| Formula | Case | Method | Remark | Quadrupole coupling C_Q of ⁷¹Ga [MHz] |
|---|---|---|---|---|
| low-density a-InGaZnO₄ model with ρ = 5.53 g·cm⁻³ | Ga atom (bonded to 4 O; to 5 O without the defect; 2.28 Å from the defect) at an O vacancy (charge +2; the missing O was bonded to 2 Ga and 2 Zn; nearest metals Zn at 2.1 Å, Ga at 2.3 Å, Ga at 2.4 Å, Zn at 2.4 Å and Ga at 2.9 Å) | LAK on r2SCAN geometries | such values missed their lab check; a learned potential made the glass | 30.8 |